DFT results

Formula & Space group & System & Theory & Remark & E_int of the pair (< 0 for attraction) [eV] \\
\hline
triclinic Y3Sc2AlPN5 & P1 & middle pair & DFT-PBEsol & - & 0.107 \\
triclinic Mg4Al2Ta2SeN7 & P1 & far pair & r2SCAN+D3(BJ)-ATM & doubtful: it includes the strain energy of another functional's geometry & -0.774 \\